compound, space group, system, functional, remark, surface energy [J/m2]
tetragonal CdHg₂AgLiTe₄, P4̄2m, (110) facet, r2SCAN+rVV10, -, 0.32
hexagonal RuZr₆Si₂, P6̄2m, (101̄0) facet, r2SCAN, -, 1.85
orthorhombic NbCsO₂F₂, Amm2, (100) facet, r2SCAN, may be polar, 1.34
orthorhombic WBe₃N₄, Pmn2₁, (230) facet, r2SCAN, -, 1.10
CaAl2Ge2, P-3m1, (01-11) surface, r2SCAN, -, 0.65
rhombohedral GaAs₃, R3m, (0001) facet, r2SCAN+rVV10, -, 0.34
MgTe, F-43m, (110) surface, r2SCAN, -, 0.38
CrNiSb2, P-3m1, (10-10) surface, r2SCAN, -, 0.85
monoclinic Ba₂HgB₂O₆, C2/m, (001) facet, r2SCAN, perhaps lowered by a distortion, 0.43
tetragonal CuScSi₂As₄, I4̄, (211) facet, r2SCAN, perhaps lowered by a distortion, 0.74
LaSbO4, P21/c, (100) surface, r2SCAN, -, 0.90
cubic Ni₂BiO₄, Fd3̄m, (111) facet, r2SCAN, -, 0.78
tetragonal Pt₇PdS₈, P4̄, (120) facet, r2SCAN, -, 1.01
monoclinic CaSb₂S₄, C2/m, (101̄) facet, r2SCAN+rVV10, -, 0.24
orthorhombic PtScLi, Cmcm, (110) facet, r2SCAN+rVV10, -, 1.26
LiGaAlSiSb, R3m, (11-20) surface, r2SCAN, -, 0.73
hexagonal In₂SrAs₂, P6₃/mmc, (101̄0) facet, r2SCAN, -, 0.64
tetragonal ZnAg₂GeS₄, P4̄2m, (001) facet, r2SCAN, may be polar, 1.17
Ca2Mg2Cu6Zn9, R-3m, (12-32) surface, r2SCAN, -, 1.10
triclinic ReTi₅Zr₃, P1, (112̄) facet, r2SCAN, -, 2.01
monoclinic WBi₄Ag₂O₁₀, Pc, (301̄) facet, r2SCAN+rVV10, -, 0.82
Mg3Ir2, I4/mmm, (001) surface, PBEsol, -, 0.65
L10 CuNi, P4/mmm, (001) facet, r2SCAN, -, 2.07
orthorhombic Ga₂MoTa₈Hf, Cccm, (101) facet, r2SCAN, -, 2.35